Simulation summary

With r2SCAN, we obtain for yttrium(III) oxide (space group Ia-3, #206) (bixbyite, tensile strain along [100] with the remaining stresses zero) a lateral strain ε_lat normal to the plane containing the load axis and [010] at 1% longitudinal tensile strain of -0.3 %, a lateral strain ε_lat normal to the plane containing the load axis and [010] at 2.5% longitudinal tensile strain of -0.8 %, a lateral strain ε_lat normal to the plane containing the load axis and [010] at 5% longitudinal tensile strain of -1.5 %, a lateral strain ε_lat normal to the plane containing the load axis and [010] at 7.5% longitudinal tensile strain of -2.2 %, a lateral strain ε_lat normal to the plane containing the load axis and [010] at 10% longitudinal tensile strain of -2.8 % and a lateral strain ε_lat normal to the plane containing the load axis and [010] at 12.5% longitudinal tensile strain of -3.3 %.
Calculations on cobalt metal (space group Fm-3m, #225) (under [110] uniaxial tensile stress) with PBEsol yield a lateral strain ε_lat normal to the plane containing the load axis and [001] at 1% longitudinal tensile strain of 0.0 %, a lateral strain ε_lat normal to the plane containing the load axis and [001] at 2.5% longitudinal tensile strain of 0.1 % and a lateral strain ε_lat normal to the plane containing the load axis and [001] at 5% longitudinal tensile strain of 0.5 %.
Calculations on an ordered alloy with Cr substituting for 1 of 8 Ti atoms in titanium mononitride (space group Fm-3m, #225) (neutral Ti7CrN8 cell of symmetry Fm-3m, in tension along [100], other stresses relaxed) with r2SCAN (remark: the magnetic moment jumps along the path) yield a transverse strain along [010] at 1% tensile strain of -0.2 %, a transverse strain along [010] at 2.5% tensile strain of -0.4 %, a transverse strain along [010] at 5% tensile strain of -0.8 %, a transverse strain along [010] at 6.2% tensile strain of -1.0 % and a transverse strain along [010] at 7% tensile strain of -1.1 %.